Simulation summary

Compound; System; Method; Remark; Nuclear quadrupole coupling constant C_Q of ⁶⁷Zn [MHz]; EFG asymmetry parameter η
InGaZnO₄ with an amorphous structure; "Zn atom (bonded to 4 O; 1.94 Å from the defect) at an O vacancy (charge +2; the missing O was bonded to 2 Ga and 1 Zn; nearest metals Ga at 1.6 Å, Zn at 1.9 Å, Zn at 2.5 Å, Ga at 2.8 Å and Zn at 3.1 Å)"; r2SCAN meta-GGA; "such values missed their lab check; a learned potential made the glass; includes a lasting rearrangement of the glass"; -19.9; 0.44